Simulation summary

Q: What does GGA-PBE give for ordered In0.5Al0.5P0.5As0.5 in P3m1, trigonal (-1.6% biaxial strain in the (0001) plane)?
A: The energy relative to the unstrained cell is 5.633 meV/atom and the mean in-plane stress, positive in tension is -2.307 GPa.

Q: What does rigid-ion Morse (force field) give for Sr2TiSnO6 in I4/m (+0.75% uniaxial strain along [001]) (remark: doubtful)?
A: The energy relative to the unstrained cell is 0.439 meV/atom and the uniaxial stress, positive in tension is 1.411 GPa.